Simulation summary

Within GGA-PBE, intermetallic Np3Ru2Bi (P4/mmm) is found to have a ρ_calc of 14.05 g/cm³, a decomposition energy (negative if stable) of 81 meV atom⁻¹, a cohesive energy per atom of 5.23 eV/atom and a DOS at EF of 2.05 per eV per atom. the strontium lanthanum vanadium oxide Sr2LaVO6 (Cmc21) (without spin polarization) was studied in r²SCAN, where its volume per atom equals 16.4 Å³ per atom. Within HSE, Hg2PtBr6 (P-1) is found to have a calculated band-gap energy of 1.79 eV. the yttrium iron tin oxide Y2FeSnO7 (Imma) was studied in r2SCAN+U, where its volume per atom equals 12.1 Å³ per atom.